DFT results

Compound  Space group  System  Method  Remark  Result  measured
TaMgN2  R-3m  -  TM  -  average DOS within approximately ±0.4 eV of the Fermi level 0.275 states/eV per atom  -
SnSi4Ge2C  Cm  biaxially strained by -3% in the (001) plane  GGA-PBEsol  -  half-trace of the in-plane stress tensor (compression negative) -4.954 GPa  -
L12 Pt3Co  -  -  TPSS  -  calculated E_gap 0.00 eV  -
CuPdTi2  P4/mmm  using the Sc2PdCu cell parameters  r2SCAN+rVV10  -  net magnetization 0.52 μB per atom  -
Ga3B2P5  Imm2  -  HSE  -  ρ 3.891 g/cc; ⟨d_NN⟩ 2.112 angstrom; unit cell dimension a 3.567 angstrom; b lattice parameter 18.23 angstrom; c-axis lattice parameter 5.062 angstrom; average nearest-neighbor distance around Ga (CN = 4) 2.320 angstrom  -
SnRh7  Fm-3m  -  GGA-PBEsol  -  formation energy per atom -0.13 eV/atom  -
Ca6SeS5  P-62m  -  HSE  -  calculated direct band gap 3.879 eV; directional harmonic mean hole mass ⟨1/m_h*⟩⁻¹ 0.485 m_e  -
AlLa2SrC  P4/mmm  using the SrLa2AlO cell parameters  GGA-PBEsol  -  (ρλ)_c 16.51 10⁻¹⁶ Ω m²  -
ordered TaSi0.5Ge0.5  P2/m  -  PET-OMAD-S (machine-learned potential)  -  shear modulus (VRH average) 59.04 GPa; aggregate Young's modulus Y (VRH) 159.2 GPa; Hill-averaged Poisson ratio 0.348; isotropic aggregate V_P 4.591 km s⁻¹; transverse sound velocity v_t of the polycrystalline aggregate 2.215 km s⁻¹; θ_D^el 294.4 K  -
CdAg2SiTe4  I-42m  using the Ag2ZnSiTe4 cell parameters  LDA+U  -  calculated E_gap 0.27 eV  -
LiZn2AlO4  I-42m  -  MACE-MPA-0 (machine-learned potential)  without LO-TO splitting  highest optical phonon frequency at Γ 664 1/cm  -
antiperovskite SnCa3O  -  -4.5% strain applied along the [111] axis  r2SCAN0  -  calculated direct band gap 1.165 eV; strain energy per atom 21.09 meV/atom; uniaxial tensile stress (negative in compression) -6.557 GPa  -
PtIr  P4/mmm  -  HISS  -  calculated E_gap 0.00 eV  -
In3AlSe6  R3  +0.75% biaxial strain in the (0001) plane  r²SCAN  -  V/N 24.6 Å3/atom  -
Sr2CuPdCl8  Fmmm  -  r²SCAN  not the ground state; doubtful  directional harmonic mean hole mass ⟨1/m_h*⟩⁻¹ 5.339 m_e  -
GaLiC  F-43m  using the LiAlC cell parameters  HSE06+BSE  -  index of refraction n at a wavelength of 589 nm accounting for electron-hole attraction 3.129  -
A15 IrNb3  -  -  rev-vdW-DF2  -  formation energy per atom -0.40 eV/atom  -
Ga2O3  R-3  -  r²SCAN  -  ε(0) 13.9  Ga2O3 (C2/m): static permittivity = 10 (approximate)
Pb3ZrSr4O12  P-1  -  GGA-PBEsol  -  electron effective mass m* 0.58 m_e  -
AgYS2  P-421m  -  GGA-PBEsol  -  V/N 21.0 Å3/atom  -
CaLa  R-3m  -  r2SCAN+D3(BJ)  -  formation energy per atom 0.09 eV/atom  -
ordered HgS0.25Se0.75  R-3m  -  PET-OMat-S (machine-learned potential)  -  lowest optical phonon frequency at Γ (imaginary shown as negative) -108.4 1/cm  -
Pb3Pt3ScLu2Li3  Imm2  -  GGA-PBEsol  -  formation energy per atom -0.73 eV/atom  -
ZrHf3CN3  Pm-3m  +1.6% biaxial strain parallel to (110), zero out-of-plane strain  GGA-PBEsol  -  average DOS within approximately ±0.2 eV of the Fermi level 0.284 states/eV per atom; strain energy per atom 11.92 meV/atom; half-trace of the in-plane stress tensor (compression negative) 9.799 GPa  -